First-principles data

film of hexagonal MoC(10-10) on rhombohedral Ge4As2Te7(0001) / r²SCAN+rVV10 with HSE06 band edges (remark: this method failed a lab check: a barrier's change between two metals on one substrate) / n-SBH: 0.15 eV
a-Ti0.7Ga0.3O1.85 deposited on Si / r²SCAN with hybrid band edges (remark: a learned potential made the glass; this method failed its lab check) / barrier height for electrons going from Si to Ti0.7Ga0.3O1.85: 0.294 eV
Cu(001) on top of LiTaO3(11−20) / r²SCAN+rVV10 with HSE06 band edges / n-SBH: 1.21 eV
LaZn on Si(110) / r²SCAN with HSE06 band edges (remark: this method failed its lab check) / n-SBH: 0.48 eV
monolayer BiOCl on Zn(10-10) / r²SCAN+rVV10 with HSE06 band edges (remark: this method failed a lab check: a barrier's change between two contacts, against spectra) / n-SBH: -0.331 eV
Zr(0001) on top of LaInO3(010) / r²SCAN+rVV10 with HSE06 band edges (remark: the interface didn't stay intact) / n-SBH: 0.53 eV
NiAl(110) on top of LaScO3(010) / r²SCAN+rVV10 with HSE06 band edges / n-SBH: 2.29 eV
Pt(001) on top of α-silicon nitride-structured Si3N4(10−10) / r²SCAN+rVV10 with HSE06 band edges / n-SBH: 4.52 eV
Hf3Rh5/In2AsP(001) stack / r²SCAN with HSE06 band edges (remark: this method failed its lab check) / n-SBH: -0.12 eV
La5Si3/InAlAs2(001) stack / r²SCAN with HSE06 band edges (remark: this method failed its lab check) / n-SBH: 0.19 eV / p-SBH: 1.17 eV
film of tetragonal Y2BiO2(103) on orthorhombic ZnSb(001) / r²SCAN+rVV10 with HSE06 band edges (remark: this method failed a lab check: a barrier's change between two metals on one substrate) / n-SBH: 0.43 eV / p-SBH: 0.14 eV
Yb/O-terminated diamond(110) stack / r²SCAN with HSE06 band edges (remark: this method failed its lab check) / n-SBH: 2.96 eV / p-SBH: 2.33 eV